First-principles data

[HSE06] In3Au2 in P-3m1, No. 164, on the lattice of Ir2In3: density of states within about 0.2 eV of the Fermi level = 0.273 states/eV per atom
[GGA-PBEsol] PdHf2Te6 in R-3, No. 148: volume = 28.2 Å³/atom
[SevenNet-l3i5 (machine-learned potential)] Zr2Lu3Sc in P-62m, No. 189: formation energy = 0.02 eV/atom
[PET-OMat-S (machine-learned potential)] In5Mg3Au4 in P-43m, No. 215: bulk modulus = 62 GPa